Formula & Space group & System & Method & Remark & Result \\
\hline
CoAgCu & C2/m, No. 12 & (100) surface plane, 11.9 Å film & PBEsol & - & density of states within about 0.2 eV of the Fermi level 0.800 states/eV per atom; spin polarisation near the Fermi level -61.10 %; largest spin moment on one atom 1.818 μB \\
HfCo2 & Fd-3m, No. 227 & neutral Co-on-Hf antisite defect, 24-atom cell, Hf-rich & SevenNet-l3i5 (machine-learned potential) & doubtful: the cells may differ in a second way, such as a distortion that only some of them made, so their differences needn't come from the stated change & defect formation energy 1.73 eV \\
Ag2TcBr6 & R-3, No. 148 & - & r2SCAN+rVV10 & - & energy of formation -0.60 eV/atom \\
Zn3SSeTe & Imm2 & (100) surface, 6.1 Å film & r2SCAN & - & ionization energy 5.49 eV \\
MgPd6Zn5 & Cmmm, No. 65 & (010) surface plane, 6.1 Å film & r2SCAN+D3(BJ) & - & density of states within about 0.2 eV of the Fermi level 0.425 states/eV per atom \\
strontium monofluorophosphate & P2_1/c, No. 14 & neutral O interstitial, 24-atom cell, from the pure elements & HSE06 & doubtful: it includes the strain energy of another functional's geometry & defect formation energy 2.40 eV \\
MgGaAlS3Te & P1, No. 1 & - & r2SCAN & - & volume 24.7 Å³/atom \\
ScAl2Si2 & P-3m1, No. 164 & (0001) surface plane, 6.2 Å film & EV93 & - & calculated band gap 0.00 eV \\
Mg3La2YAg3 & Amm2, No. 38 & - & PBEsol & doubtful & energy of mixing from MgLaAg and MgYAg in the P-62m structure 7.256 meV/atom \\
KLiZnTe2 & I-4m2, No. 119 & neutral Te-on-Zn antisite defect, 25-atom cell & DD-RSH-CAM & - & calculated widest gap near the Fermi level 1.862 eV; calculated gap between filled and empty levels 1.862 eV \\
Sb2SeTe2 & P-1, No. 2 & - & r2SCAN+D3(BJ) & - & energy of formation -0.18 eV/atom \\
LaRhAl5 & P4/mmm, No. 123 & Ga incorporated on the Al sublattice (3-fold site), 1 in 20 & HSE06 & - & density of states within about 0.4 eV of the Fermi level 0.229 states/eV per atom \\
ScSeS & P-1, No. 2 & - & PBEsol & - & bulk modulus 60 GPa \\
InTaOBr4 & C2, No. 5 & free-standing 2D crystal, 2 layers & r2SCAN+rVV10 & - & calculated band gap 1.13 eV \\
SnZnTe2 & P6_3mc, No. 186 & free-standing 2D crystal, 3 layers & r2SCAN+D3(BJ) & doubtful & work function 5.86 eV \\
Zr2Ti2CN3 & R3m, No. 160 & (11-20) surface plane, 7.8 Å film & WC & doubtful: it includes the strain energy of another functional's geometry & surface energy 3.10 J/m2 \\
ScInS3 & - & neutral Sc vacancy in a sheet, 20-atom cell & TASK & doubtful: the cell, or its vacuum, may be too small for this result & ionization energy 6.55 eV \\
Ir2Cu3Al3 & P3m1, No. 156 & neutral Al vacancy (6-fold site), 32-atom cell, from the pure elements & HSE06 & doubtful: it includes the strain energy of another functional's geometry & defect formation energy 2.40 eV \\
ScCu6Si2 & P4/mmm, No. 123 & neutral O in an interstitial position, 36-atom cell & HSE06 & - & density of states within about 0.4 eV of the Fermi level 0.259 states/eV per atom \\
Ti2Mo2Rh & I4/mmm, No. 139 & (110) surface plane, 8.8 Å film & r2SCAN+SOC & - & density of states within about 0.2 eV of the Fermi level 0.744 states/eV per atom \\
Ba2CaTeO6 & - & (110) surface slab, about 12 Å thick, with S for the outermost O & HISS+SOC & - & calculated smallest direct gap 2.634 eV \\
rubidium nickel tribromide & P6_3/mmc, No. 194 & (11-20) surface plane, 7.2 Å film & HSEsol & not the ground state & net moment 0.40 μB/atom \\
wurtzite InAs & P63mc & Cr substituting for In, 1 in 18 & r2SCAN+rVV10 & - & substitution energy 1.27 eV \\
Ba3SiI2 & Fddd, No. 70 & (010) surface plane, 6.9 Å film & HISS & doubtful: it includes the strain energy of another functional's geometry & surface energy 0.27 J/m2 \\
Ru2CoAl3 & P4/mmm, No. 123 & (101) surface plane, 11.1 Å film & HISS & doubtful: the cells may be in different spin or electronic states, so their differences needn't come from the stated change & work function 4.07 eV \\
Rh2ZnSn4 & R-3m, No. 166 & (10-11) surface plane, 3.7 Å film & HSE06 & - & calculated band gap 0.00 eV \\
In2MnZnF6 & Fm-3m, No. 225 & Cd incorporated on the Zn sublattice, 1 in 4 & LDA+U & - & net spin moment of the cell 20 μB; largest spin moment on one atom 4.681 μB \\
SnSSe & R3m, No. 160 & neutral S vacancy (site 1 of 2), 24-atom cell & SCAN+rVV10 & - & net spin moment of the cell 0.000 μB; largest spin moment on one atom 0.000 μB \\
Mn2FePt3Ni6 & P4/mmm, No. 123 & Co incorporated on the Ni sublattice (next to 4 Mn, 4 Ni and 4 Pt), 1 in 24 & r2SCAN & - & density of states within about 0.4 eV of the Fermi level 0.546 states/eV per atom; spin polarisation near the Fermi level -34.23 %; net spin moment of the cell 63.24 μB; largest spin moment on one atom 3.727 μB \\
MgI2 & P3m1 & sheet, 1 layer & HSEsol & - & calculated band gap 4.56 eV \\
MnFe2Co3 & Cmmm, No. 65 & (100) surface plane, 8.3 Å film & r2SCAN & - & density of states within about 0.2 eV of the Fermi level 0.628 states/eV per atom; spin polarisation near the Fermi level -56.20 %; largest spin moment on one atom 4.187 μB \\
Au3In4 & C2/m, No. 12 & - & HSE06 & - & density of states within about 0.4 eV of the Fermi level 0.315 states/eV per atom \\